DFT results

compound; space group; method; result
TlAcW2O8; C2/c; r2SCAN; "shortest W–O bond length 1.78 angstrom; shortest Ac–O bond length 2.52 angstrom; shortest Tl–O bond length 2.83 angstrom"
SrScPt2Al; I-4m2; r2SCAN; "shortest Pt–Al bond length 2.64 angstrom; shortest Sc–Pt bond length 2.64 angstrom; shortest Sr–Pt bond length 3.32 angstrom"
Mg14CuGa; P-6m2; r2SCAN; "shortest Mg–Cu bond length 3.01 angstrom; first-neighbor distance r(Mg–Mg) 3.03 angstrom; shortest Mg–Ga bond length 3.09 angstrom"
Cs₆Si₂OS₆; #14; r2SCAN+rVV10; "shortest Si–O bond length 1.65 angstrom; shortest Si–S bond length 2.13 angstrom; shortest Cs–S bond length 3.38 angstrom"